Calculated properties

According to r²SCAN, Ca2Pd2Bi (Immm) has a shear modulus of elasticity of 21 GPa and a Young's modulus of 57 GPa.
At the r²SCAN level, Ba$_3$Ru$_2$O$_7$ (I4/mmm) shows a shear modulus of elasticity of 68 GPa and a Young's modulus of 175 GPa.